According to HSE06 ΔSCF on r2SCAN+rVV10 geometries, a C atom (bonded to 3 H and Al; one of 2 alike) of intact adsorbed AlMe3 on bare GaN(10-10) (coverage 1.01 per nm²) (remark: not checked against measurements; partly dissociated, with a bond stretched by over 18%; at best metastable, as a reacted form is lower) has a ΔBE(C 1s) vs. C bonded to 3 H and Al in AlMe3(g) of -1.08 eV. At the r2SCAN+rVV10//rev-vdW-DF2 level, gaseous Al2(NHtBu)2(NMe2)4 in the saturated vapor over solid Al2(NHtBu)2(NMe2)4 (molecular solid, P21/c, 2 f.u. per primitive cell) (remark: the same calculation in rev-vdW-DF2 missed its lab check on differences between like compounds; melting and decomposition are ignored) shows a mol. frac. at temp. where VP is 1 Torr of 1. According to harmonic transition-state theory on rev-vdW-DF2, the reaction Ru(hfac)2(CO)2* → Ru(CF3C(O)CC(CF3)O)(hfac)(CO)2* + H* on Ru(0001) precovered with 5.0 O per nm² (1.59 nm² cell, hfac: hexafluoroacetylacetonate) (remark: this method missed its lab check on clean surfaces' barriers; the barrier may be too high, as the path starts above the reactants' lowest state; may be too fast, as any rise to the separated fragments isn't counted) has a log10 k_f(200 °C) in s⁻¹ of -0.6, a log10 k_f(300 °C) in s⁻¹ of 1.6 and a log10 k_f(400 °C) in s⁻¹ of 3.2. According to r2SCAN+rVV10//rev-vdW-DF2, Al(N(CH3)2)I adsorbed on Al/Cu-terminated θ-CuAl2(101) (remark: the same calculation in rev-vdW-DF2 missed its lab check) has a formation energy relative to Al(s), CH4(g), NH3(g), HI(g) and H2(g) of -0.91 eV. At the HSE06 on r2SCAN geometries level, an O atom (bonded to 3 Ga; 3.30 Å from the defect) at interstitial H (charge -1; as a hydroxyl; nearest metals Ga at 2.3 Å, Ga at 2.5 Å, Ga at 2.7 Å, Ga at 2.8 Å and Ga at 3.0 Å) in Ga2O3 in the amorphous phase (remark: such values missed their lab check; a learned potential made the glass; metals trap two of the electrons; includes a lasting rearrangement of the glass) shows a nuclear quadrupole coupling constant C_Q of ¹⁷O of 5.17 MHz. At the ωB97X-D3(BJ) level, the transition state of the gas-phase ligand exchange In(C2H5)2F + Zn(C2H5)2 → In(C2H5)3 + Zn(C2H5)F (singlet path) shows an In-F distance (breaking bond) of 2.29 Å, an In–F Mayer BO (bond being broken) of 0.16, a Zn-C distance (breaking bond) of 2.77 Å, a Zn–C Mayer BO (bond being broken) of 0.12, a forming In–C bond length of 2.21 Å and a forming-bond In-C Mayer BO of 0.86. According to LDA on r2SCAN+rVV10 geometries, an unsupported (110) slab of rutile GeO2 (space group P42/mnm) containing 6 cation layers (2×1 cell, bare, 2 La_Ge + 1 V_O per 36 Å² cell, dopants in the second cation layer) (remark: not checked against measurements) has a solution energy (taking up hexagonal La2O3 and giving off rutile GeO2) of 1.073 eV per La and a doping-induced change in the vacuum level difference (dopant-side surface minus opposite surface) of -1.49 eV. According to r2SCAN+rVV10, the reaction Si-O + CH3OH → Si-OCH3 + H-O of one molecule with one Si-O bond in H-free a-SiO_xC_y with 9 at.% C (cell composition Si42C10O64) (for cleavage of one 1.67 Å bond selected for a low transition-state energy, where the attacked Si has 4 O neighbors and the departing O has 2 Si neighbors, with an Si–O–Si angle of 133°) (remark: the glass is a bond-switching model; other bonds change too) has a ZPE correction to the energy of the unreacted molecule next to the bond (relative to the free gas and bare glass) of 0.08 eV. According to HSE06-D3//r2SCAN+rVV10, WCl5 adsorbed on α-cristobalite SiO2(101) with 4.9 Si-CH3 per nm² (coverage 0.61 per nm², intact) (remark: not checked against measurements; at best metastable, as a reacted form is lower in r2SCAN+rVV10) has an adsorption energy, defined as E(adsorbate/surface) − E(surface) − E(free adsorbate) of -0.53 eV. According to LDA on r2SCAN+rVV10 geometries, a free-standing (001) film of 2 cation layers cut from α-PbO2-type (Pbcn) SnO2 (indexed on a 4.7 × 5.7 × 5.2 Å cell, bare) (remark: not checked against measurements) has an energy of the parent bulk crystal relative to bulk rutile (P42/mnm) of 36.8 meV per cation. At the ωB97M-V/C-PCM//B3LYP-D4 with no outer waters level, [Ru(C3H4N2)(H2O)5]²⁺ + C3H4N2 ⇌ [Ru(C3H4N2)2(H2O)4]²⁺ + H2O in water (ligand, in any protonation state: imidazole) (remark: the same calculation in ωB97M-V/SMD missed its lab check) shows a log₁₀ K_bind (25 °C) of 10.4. According to rev-vdW-DF2, the reaction NiCp2* → Ni(Cp)* + (Cp)* on Ni/Si-terminated NiSi(111) precovered with 1.3 (Cp) per nm² (slab cell with a surface area of 1.54 nm²) (remark: this method missed its lab check on clean surfaces' barriers; the saddle is mainly another motion than the bond's breaking) has an energy barrier for the surface reaction from the adsorbed initial state of 1.11 eV.